Calculated properties

ordered Hf₀.₅Ti₀.₅SiO₄ (I4̄m2), neutral Hf_Si defect (site 2 of 2), periodic cell with 36 atoms; GGA-PBE; average outward movement of the atoms coordinating the defect site 0.209 Å; maximum host-atom displacement 0.487 Å
Se₂SnZn (R3m), neutral Sn_Se defect (next to 3 Sn), periodic cell with 28 atoms; PBE+D3(BJ); average outward movement of the atoms coordinating the defect site -0.116 Å; maximum host-atom displacement 0.122 Å
ordered CdS₀.₅Se₀.₅ (P3m1), neutral V_Cd defect (next to 1 S and 3 Se), periodic cell with 32 atoms; GGA-PBEsol; average outward movement of the atoms coordinating the defect site -0.196 Å; maximum host-atom displacement 0.204 Å
Mo₃NbS₇Se (P3m1), neutral V_S defect (site 3 of 7), periodic cell with 36 atoms; PBE+D3(BJ); average outward movement of the atoms coordinating the defect site 0.012 Å; maximum host-atom displacement 0.083 Å
CsO₈P₂Sb (P3̄), neutral V_P defect, periodic cell with 36 atoms; r²SCAN; average outward movement of the atoms coordinating the defect site -0.613 Å; maximum host-atom displacement 2.472 Å
KLuS₂ (R3̄m), neutral V_K defect, periodic cell with 28 atoms; GGA-PBE; average outward movement of the atoms coordinating the defect site 0.026 Å; maximum host-atom displacement 0.109 Å
ordered Ta₀.₂₅Nb₀.₇₅Se₂ (P2/m), neutral V_Se defect (site 2 of 4), periodic cell with 24 atoms; r²SCAN; average outward movement of the atoms coordinating the defect site 0.347 Å; maximum host-atom displacement 0.411 Å
InAlS3 (R3c), neutral Al vacancy, 30-atom cell; r²SCAN; average outward movement of the atoms coordinating the defect site 0.090 Å; maximum host-atom displacement 0.238 Å
ordered Ga₀.₄Al₀.₆As (P1), neutral V_Ga defect (site 1 of 2), periodic cell with 30 atoms; GGA-PBEsol; average outward movement of the atoms coordinating the defect site -0.272 Å; maximum host-atom displacement 0.283 Å
S₂SeZn₃ (P3m1), neutral V_Se defect (site 1 of 2), periodic cell with 36 atoms; r²SCAN; average outward movement of the atoms coordinating the defect site -0.325 Å; maximum host-atom displacement 0.532 Å
CHfNTa (R3m), neutral V_N defect, periodic cell with 28 atoms; r²SCAN; average outward movement of the atoms coordinating the defect site 0.031 Å; maximum host-atom displacement 0.042 Å
SSeSn (Imma), neutral Se_S defect, periodic cell with 24 atoms; r²SCAN; average outward movement of the atoms coordinating the defect site 0.020 Å; maximum host-atom displacement 0.028 Å